Task: estimate the r2SCAN+rVV10 result for Pt(111) + 1.2 O/nm² (adsorbed on the bare surface) (0.80 nm² surface cell) (remark: from a provisional projection; r2SCAN+rVV10's magnetism here may be an artefact).
Answer: mean ICOHP per O–Pt bond for O adsorbed in an fcc hollow and coordinated to 3 Pt -3.19 eV and bond order (ICOBI) averaged over the bonds from added O in a face-centred cubic (fcc) hollow to its 3 Pt neighbours 0.42